According to r²SCAN, neutral antisite Mn on the Fe sublattice (MnFe) in tetragonal MnFeSi<sub>2</sub> (manganese iron silicide) in P4/mmm (32-atom supercell) (remark: doubtful: the cells may be in different spin or electronic states, so their differences needn't come from the stated change) has an electronic DOS in a window of about ±0.4 eV centered on the Fermi energy of 0.495 states/eV per atom.
At the PBEsol level, neutral interstitial C (C<sub>i</sub>) in tetragonal Sc<sub>5</sub>SbTe<sub>4</sub> in I4/m (30-atom supercell) shows an electronic DOS in a window of about ±0.4 eV centered on the Fermi energy of 0.568 states/eV per atom.